r2SCAN predicts that hexagonal SiC (P63mc) (4H, uniaxial compressive stress along [2-1-10]) has a separation of the silicon–carbon neighbours most extended by the load at 10% applied compressive strain of 1.865 Å, a separation of the silicon–carbon neighbours most extended by the load at 12% applied compressive strain of 1.860 Å, a separation of the silicon–carbon neighbours most extended by the load at 14% applied compressive strain of 1.855 Å and a separation of the silicon–carbon neighbours most extended by the load at 16% applied compressive strain of 1.849 Å.